Computed values

According to DFT (r2SCAN), monoclinic AgInH2P2O8 (space group #14) has an out-of-plane (⊥ ab) electron effective mass m* of 0.45 m0, a me* along b of 0.51 m0 and an electron effective mass along the a axis of 0.52 m0.
According to DFT (r2SCAN), orthorhombic intermetallic LaMg2Ni (space group #63) has a La-site Vzz of -4.86 ×10²¹ V/m², a (Vxx − Vyy)/Vzz at the La site of 0.01, an unsigned quadrupole coupling constant (QCC) of La of 24.2 MHz, a highest nuclear quadrupole resonance frequency of lanthanum of 5.19 MHz, a Mg-site Vzz of -0.60 ×10²¹ V/m² and a (Vxx − Vyy)/Vzz at the Mg site of 0.90.
At the DFT (r2SCAN) level, rhombohedral SrSn4P6O24 (space group #148) shows an oxygen 2p occupation number per atom of 5.1 and a mean energy of the filled oxygen 2p states measured from the valence band edge of -2.57 eV.
According to hybrid DFT (HSE06), tetragonal KRa4F10 (potassium radium fluoride) (space group #87) has a maximum absolute site-projected moment within F spheres of 0.12 μB.
At the r2SCAN+rVV10 level, PaHSeI (space group R3m) shows a distance between the nearest protactinium and hydrogen atoms of 2.31 Å, a distance between the nearest protactinium and selenium atoms of 2.86 Å and a distance between the nearest hydrogen and iodine atoms of 3.09 Å.
According to DFT (r2SCAN), orthorhombic ordered Ta1.5Nb1.5Ir (space group #25) has an ε″ (interband, 3 eV) of 20 and an ε″ (interband, 5 eV) of 11.
According to DFT (r2SCAN), hexagonal Nb (niobium) (space group #194) has a niobium 4d occupation number per atom of 4.2 and an EF-referenced center of mass of the occupied Nb 4d partial DOS of -1.73 eV.
At the DFT (r2SCAN) level, monoclinic KUSiO6H (space group #4) shows an electron effective mass for density of states calculations of 26 m0, a Nc at 300 K of 3.3e+21 per cm³, an energy distance from the lowest conduction band to the next of 0.00 eV, a hole effective mass of 2.5 m0, a mdh* of 5.3 m0 and a valence band effective density of states Nv at 300 K of 3.1e+20 per cm³.
At the DFT (r2SCAN) level, Dy2ZnS4 (space group Pnma) shows an average Bader volume per Dy atom of 15.8 Å³, an average Bader volume per Zn atom of 13.4 Å³ and an average Bader volume per S atom of 30.6 Å³.
According to r2SCAN+rVV10, RbV5Te8 (space group C2/m) has a tellurium 5p occupation number per atom of 4.5 and an EF-referenced center of mass of the occupied Te 5p partial DOS of -2.94 eV.
At the r2SCAN+rVV10 level, rhombohedral NaPb2GaBr6 (sodium lead gallium bromide) (space group #146) shows a bromine 4p occupation number per atom of 5.4 and a mean energy of the filled bromine 4p states measured from the valence band edge of -2.26 eV.
At the DFT (r2SCAN) level, cubic intermetallic Ca6Mg2Ir (space group #225) shows a R(450 nm) of 52 %, a R(550 nm) of 64 %, a R(633 nm) of 71 % and a R(650 nm) of 72 %.
According to DFT (r2SCAN), V5SiB2 T2 phase has a Re(ε) at 633 nm of 3.4 and an ε″(633 nm) of 23.
At the r2SCAN+rVV10 level, trigonal TlCuGa2Br8 (thallium copper gallium bromide) (space group #147) shows an electron effective mass for density of states calculations of 0.40 m0, a Nc at 300 K of 6.4e+18 per cm³, an energy distance from the lowest conduction band to the next of 0.72 eV, a hole effective mass of 11 m0, a mdh* of 17 m0 and a valence band effective density of states Nv at 300 K of 1.8e+21 per cm³.
According to DFT (r2SCAN), monoclinic CaBi2O4 (calcium bismuth oxide) (space group #15) has a CBM effective mass of 1.00 m0.
According to DFT (r2SCAN), rhombohedral RbTcF6 (rubidium technetium fluoride) (space group #166) has a conduction-band effective mass parallel to the ab plane of 47 m0.